DFT results

ordered Sc₀.₆Al₀.₄N (space group R3̄m), +4.5% shear strain between [1-100] and [0001]; GGA-PBEsol; energy relative to the unstrained cell: 9.306 meV/atom; shear stress: 6.636 GPa
rubidium-intercalated graphite (RbC₈); PET-OMAD-S (machine-learned potential); volume: 13.2 Å³ per atom